Simulation summary

Sc₄IrCu₂In (space group R3̄m, #166) | DFT (r2SCAN) | formation energy: -0.57 eV per atom